DFT results

Q: What does DFT-PBEsol give for Mn₂Al₂Si [P-3m1, trigonal] (remark: without LO-TO splitting)?
A: The highest-frequency Γ mode without LO–TO splitting is 401 cm-1.

Task: estimate the DFT-PBEsol result for SnCdSSe [P2/m, monoclinic] ((001) in-plane biaxial strain of -1.6%).
Answer: mean atomic volume 22.8 Å3/atom